Compound & Space group & System & Functional & Remark & Result \\
\hline
Ca-Ni-Rh-Cu compound Ca6NiRhCu2 & Pm, #6 & - & GGA-PBEsol & - & mean atomic volume 24.1 Å³ per atom \\
iron aluminum oxide (FeAlO4) & I41md, #109 & neutral Al vacancy, periodic cell with 36 atoms & r2SCAN-L & not the ground state; doubtful: the moment doesn't fit the electron count, so bands are partly filled on this k-mesh & M_tot per cell 19.6 μB; highest spin magnetic moment among all atomic sites 2.035 μB \\
V4MoIr5 & P4/mmm & (110) surface, 7.7 Å film & r2SCAN meta-GGA & - & E_vac − E_F 4.87 eV \\
Sc-Pd-Ag compound Sc2PdAg & Fm-3m, #225 & - & PET-OMAD-S (machine-learned potential) & - & bulk modulus B_0 101 GPa \\
rubidium sodium rhodium bromide (Rb2NaRhBr6) & - & film with its surfaces parallel to the (10-10) planes, ~13 Å thick, indexed on the ordered crystal's axes & r2SCAN meta-GGA & - & ionisation energy 5.57 eV \\
Zr-Ni-Cu-Al compound ZrNiCuAl & P-3m1, #164 & neutral Ni vacancy, periodic cell with 32 atoms & BEEF-vdW & - & density of electronic states g(E) within roughly 0.4 eV on either side of the Fermi level 0.601 states/eV per atom \\
Ta8W & I4/mmm & neutral W-on-Ta antisite (14-fold site), 27-atom cell & optPBE-vdW & - & density of electronic states g(E) within roughly 0.4 eV on either side of the Fermi level 1.177 states/eV per atom \\
ScTi3In3 & P63/m & (0001) surface, 11.7 Å film & r2SCAN meta-GGA & - & E_vac − E_F 4.11 eV \\
SnSi5C3Ge3 & Pmm2, #25 & neutral C vacancy (site 3 of 3), 48-atom simulation cell, with respect to the elemental phases & SG4 & doubtful: it includes the strain energy of another functional's geometry & defect formation energy 0.36 eV \\
potassium gold chloride (KAuCl2) & P63/mmc, #194 & (11-20) surface, 12.4 Å thin film & MS1 & - & conduction band minimum below the vacuum level 2.09 eV \\
Mn-Fe-Ni compound MnFe2Ni3 & C2/m, #12 & - & GGA-PBEsol & doubtful & minimum optical phonon frequency ω_min at the Γ point (imaginary modes negative) 137.3 1/cm \\
cobalt telluride (Co5Te6) & R-3, #148 & (10-11) surface, 10.8 Å thin film & PBEsol+DMFT & - & largest long-lived d-shell local moment in the paramagnetic state 0.644 μB; highest instantaneous on-site magnetic moment of the d electrons 1.479 μB; quasiparticle mass enhancement 1/Z 1.666 \\
yttrium neptunium antimonide (YNpSb2) & P4/mmm, #123 & - & GGA-PBEsol & - & bulk modulus B_0 67 GPa \\
strontium gold arsenide (SrAuAs) & P-6m2, #187 & - & WC & - & density of electronic states g(E) within roughly 0.2 eV on either side of the Fermi level 0.095 states/eV per atom \\
Ag-In-Bi compound AgInBi & F-43m, #216 & (110) surface, 12.0 Å thin film & r2SCAN+SOC & - & E_surf 0.40 J/m^2 \\
Ba-Cu-Bi compound BaCuBi & I41md, #109 & (110) surface, 5.0 Å thin film & HISS & - & calculated energy gap 0.76 eV \\
Nb5Se4 & I4/m & Si substituting for Nb (7-fold site), 1 in 15 & GGA-PBEsol & - & density of electronic states g(E) within roughly 0.4 eV on either side of the Fermi level 0.524 states/eV per atom \\
lutetium yttrium oxide (LuYO4) & Cm, #8 & (010) surface, 9.1 Å thin film & r2SCAN meta-GGA & - & E_surf 1.55 J/m^2 \\
Mo3Ag & Cmmm & - & HSE06 hybrid DFT & - & density of electronic states g(E) within roughly 0.4 eV on either side of the Fermi level 0.513 states/eV per atom \\
Hg3Zn5S4Te4 & Pm & Cl substituting for Te (site 4 of 4), 1 in 8 & r2SCAN meta-GGA & - & unit cell dimension a 7.303 angstrom; unit cell dimension b 4.178 angstrom; cell length c 14.12 angstrom; average nearest-neighbor distance at the 4-coordinate dopant site 2.843 angstrom; relative variation of the volume per atom 1.038 % \\
palladium tin arsenide (Pd8SnAs2) & P-1, #2 & Cd-for-Pd substitution (13-fold site), 1/24 substitution & r2SCAN meta-GGA & - & substitution energy 0.03 eV \\
Zr-Ru-Pd-Ga compound ZrRuPdGa & I-4m2, #119 & neutral Ru vacancy, 32-atom simulation cell, with respect to the elemental phases & DFT-LDA & doubtful: it includes the strain energy of another functional's geometry & defect formation energy 1.34 eV \\
BaRh2Zn & R-3m & (11-20) surface, 6.6 Å film & GGA-PBEsol & - & E_surf 1.20 J/m^2 \\
scandium copper silicide (Sc3Cu4Si2) & P-62m, #189 & - & vdW-DF2 & doubtful: it includes the strain energy of another functional's geometry & E_form -0.40 eV/atom \\
Y-Cu-Al compound Y2CuAl3 & P63/mmc, #194 & (10-10) surface, 9.5 Å thin film & HSE06 hybrid DFT & doubtful: it includes the strain energy of another functional's geometry & E_surf 1.32 J/m^2 \\
manganese iron silicide (Mn3Fe2Si3) & P63/mcm, #193 & Bi-for-Si substitution, x_Bi = 8.33% & WC & - & density of electronic states g(E) within roughly 0.4 eV on either side of the Fermi level 0.753 states/eV per atom; spin polarisation in the vicinity of the Fermi level -42.78 %; M_tot per cell 46.44 μB; highest spin magnetic moment among all atomic sites 3.154 μB \\
Ti-Pd compound TiPd2 & - & film with its surfaces parallel to the (001) planes, thickness t ≈ 9 Å & HSE06 hybrid DFT & - & E_vac − E_F 4.70 eV \\
Ge4Bi3InTe10 & Pm, #6 & neutral Bi vacancy (site 3 of 3), periodic cell with 36 atoms & rVV10 & - & density of electronic states g(E) within roughly 0.4 eV on either side of the Fermi level 0.449 states/eV per atom \\
titanium silver telluride (Ti3AgTe6) & R-3, #148 & (11-20) surface, 6.6 Å thin film & HSEsol & - & calculated energy gap 0.00 eV \\
Ge4SeTeS2 & Pm, #6 & - & DFT-LDA & doubtful: it includes the strain energy of another functional's geometry & alloy formation enthalpy from the Pm parent compounds Ge4SeTe3 and Ge4SeS3 33.90 meV/atom \\
Si2GeSn & P2/m, #10 & (100) surface, hydrogen-terminated film, 13.3 Å thick & GGA-PBEsol & - & conduction band minimum below the vacuum level 3.91 eV \\
magnesium mercury zinc sulfide (MgHg2ZnS4) & P3m1, #156 & Cd-for-Hg substitution (site 2 of 2), x_Cd = 25% & WC & - & calculated maximum gap around the Fermi energy 0.441 eV; calculated E_gap (HOMO-LUMO) 0.441 eV \\